Calculations on a shorted capacitor of polar (Pca21) Hf0.5Zr0.5O2 (001) between Zr(0001) electrodes (8 cation planes thick, ordered alloy, hcp Zr strained to fit the film, abrupt single-domain model, polarization counted from cubic fluorite, polarized from bottom to top, with one O moved from the film's outermost layer into the electrode at the bottom interface, one per 79 Å², neutral cell) with RPBE on r2SCAN+rVV10 geometries (remark: the same calculation in r2SCAN+rVV10 missed its lab check; the electrode is strained by up to 6.6%; an electrode reconstructed) yield a ΔE for O transfer (film → electrode) of 0.14 eV. With PBEsol on r2SCAN+rVV10 geometries, we obtain for a ferroelectric Pca2_1 HfO₂(001) film sandwiched between Ru(0001) electrodes under short-circuit conditions (8 cation planes thick, hcp Ru strained to fit the film, abrupt single-domain model, polarization counted from cubic fluorite, polarized from bottom to top, with one O moved from the film's outermost layer into the electrode at the top interface, one per 79 Å², neutral cell) (remark: the same calculation in r2SCAN+rVV10 missed its lab check; the electrode is strained by up to 6.4%) a ΔE for O transfer (film → electrode) of 4.17 eV.